hybrid DFT (HSE06) predicts that the (11-20) face of AgAuPdSn (P3m1) (film 9.2 angstroms in thickness) has a density of states within about 0.2 eV of the Fermi level of 0.286 states/eV per atom.
r2SCAN+SOC gives the (100) face of SrLa2Sn2 (P4/mbm) (film 13.5 angstroms in thickness) a density of states within about 0.2 eV of the Fermi level of 0.645 states/eV per atom.
DFT (PBEsol) predicts that the (100) surface of AgCu (P4/nmm) (4.3 Å film) has a density of states within about 0.2 eV of the Fermi level of 0.258 states/eV per atom.
HSE06+D3(BJ) predicts that V2Se (P4/nmm) has a density of states within about 0.2 eV of the Fermi level of 0.541 states/eV per atom.
hybrid DFT (HSE06) predicts that the (11-20) face of Sc4PtCu2Al (R-3m) (film 6.9 angstroms in thickness) has a density of states within about 0.2 eV of the Fermi level of 0.623 states/eV per atom.
DFT (PBEsol) gives a (10-10) film of Sc6MnAs2 (approximately 12 Å thick, indexed in the ordered unit cell, with Hf on the outermost Sc sites) a density of states within about 0.2 eV of the Fermi level of 0.967 states/eV per atom, a spin polarisation near the Fermi level of 4.22 % and a largest spin moment on one atom of 0.123 μB.
hybrid DFT (HSE06) gives the (0001) face of Au3Al2 (R-3m) (film 10.3 angstroms in thickness) a density of states within about 0.2 eV of the Fermi level of 0.303 states/eV per atom.
r2SCAN+SOC gives the (110) face of WPt2Ge3 (Pmc21) (film 10.1 angstroms in thickness) a density of states within about 0.2 eV of the Fermi level of 0.370 states/eV per atom.
SG4 gives Ba3Sr2Ca (Cmmm) a density of states within about 0.2 eV of the Fermi level of 1.393 states/eV per atom.
hybrid DFT (HSE06) gives the (11-20) face of WCuAl (P3112) (film 8.8 angstroms in thickness) a density of states within about 0.2 eV of the Fermi level of 0.484 states/eV per atom.
hybrid DFT (HSE06) predicts that Sr2PdIn2 (C2/m) has a density of states within about 0.2 eV of the Fermi level of 0.486 states/eV per atom.
DFT (r2SCAN) predicts that the (110) face of Mg4Ag5Bi (P4/mmm) (film 9.5 angstroms in thickness) has a density of states within about 0.2 eV of the Fermi level of 0.316 states/eV per atom.